Calculated properties

Li8O9As2 [P-1]
functional: r2SCAN meta-GGA
cell volume per atom: 10.4 Å³ per atom

Ta3CeN5 [Cmcm]
functional: DFT (PBE)
modulus of rigidity (G): 118.7 GPa
Young's modulus E: 305 GPa

Li13Co6RuO20 [P1]
functional: r2SCAN+U
calculated density: 4.42 g/cm3
formation energy with respect to competing phases: 22 meV per atom

TlPdCs [P4/nmm]
functional: r2SCAN meta-GGA
calculated energy gap: 0.00 eV

MnNiS2 [R-3m]
functional: r2SCAN meta-GGA
calculated density: 4.96 g/cm3
crystal binding energy relative to isolated atoms: 4.03 eV per atom

CrCoB8 [P2/m], no spin
functional: r2SCAN meta-GGA
cell volume per atom: 7.2 Å³ per atom

OsTe2 [Pa-3]
functional: HSE06 hybrid DFT
calculated energy gap: 0.48 eV

K2Si5S11 [P1]
functional: r2SCAN+rVV10
cell volume per atom: 22.7 Å³ per atom

Mn2ZnF6 [C2/m]
functional: r2SCAN meta-GGA
calculated smallest direct band-gap energy Eg,dir: 2.36 eV

HgRb2F4 [P4/mmm]
functional: r2SCAN meta-GGA
calculated density: 5.82 g/cm3
crystal binding energy relative to isolated atoms: 3.13 eV per atom

Sn4Se3S [Pm]
functional: HSE06+D3
net spin moment: 0.00 μ_B/atom

AgPtO3 [Fd-3m]
functional: r2SCAN meta-GGA
cell volume per atom: 12.6 Å³ per atom